Crystal  Symmetry  System  Theory  Remark  Result
TaNbSe₅  P4/nmm, #129  -  DFT (PBEsol)  -  elastic modulus C44 15.00 GPa; Poisson's ratio (Voigt–Reuss–Hill average) 0.359; polycrystalline longitudinal sound velocity 3.465 km/s; speed of sound (shear waves, polycrystal) 1.627 km/s; Debye temperature (elastic) 178.4 K
Zr3HfSe2Te6  P2/m  -  r2SCAN+rVV10  -  enthalpy of formation -1.16 eV/atom
Tl₄Se₅Te  I4/m, #87  P = 0.5 GPa  HSE06 hybrid DFT  -  mean density of states in a window of roughly ±0.2 eV centred on E_F 0.380 states/eV per atom
orthorhombic CaVO3  Pnma  -  HSEsol  -  calculated E_gap 0.00 eV
NiFe3O6  Cmmm  -4.5% uniaxial strain along [001]  PET-OMat-S (machine-learned potential)  -  average volume per atom 10.6 Å³/atom
NiTa₂Cl₁₂  P1̄, #2  under uniaxial strain of -2.4% in the [100] direction  r2SCAN+rVV10  doubtful  electron band mass 3.86 m_0
CuSnCl₃  Pm, #6  -  RS-DDH  -  calculated lowest direct bandgap 4.112 eV
Cs2LuScTe4  R-3m  -  HSEsol  -  calculated lowest direct bandgap 2.296 eV